formula & space group & theory & remark & result \\
\hline
Sr$_{4}$ZnCdGe$_{4}$O$_{2}$S$_{12}$ & #81 & r2SCAN & - & mean electronic relative permittivity 4.460; long-wavelength refractive index (mean over directions) 2.112; birefringence (extraordinary less ordinary index) 0.079 \\
Sc3In2Al3N8 & P3m1 & PBEsol & - & mean electronic relative permittivity 6.149; long-wavelength refractive index (mean over directions) 2.480 \\
Sr$_{2}$PoS & #123 & r²SCAN+D3(BJ)-ATM & - & mean electronic relative permittivity 5.216; long-wavelength refractive index (mean over directions) 2.284; birefringence (extraordinary less ordinary index) -0.039 \\
SnSbO$_{2}$Cl & #63 & PBEsol & - & mean electronic relative permittivity 6.728; long-wavelength refractive index (mean over directions) 2.594 \\
Fr3KBrCl3 & Amm2 & PBEsol & - & mean electronic relative permittivity 2.627; long-wavelength refractive index (mean over directions) 1.621 \\
Rb2AsOF5 & I4mm & PBEsol & - & mean electronic relative permittivity 2.139; long-wavelength refractive index (mean over directions) 1.463; birefringence (extraordinary less ordinary index) 0.014 \\
aluminum vanadate (AlVO$_{4}$) & #216 & EV93 & - & mean electronic relative permittivity 2.517; long-wavelength refractive index (mean over directions) 1.587; birefringence (extraordinary less ordinary index) 0.000 \\
HfZr7N8O4 & Imm2 & PBEsol & doubtful: it relaxed to a cell whose proportions differ from the given one's by over 8% & mean electronic relative permittivity 5.854; long-wavelength refractive index (mean over directions) 2.420 \\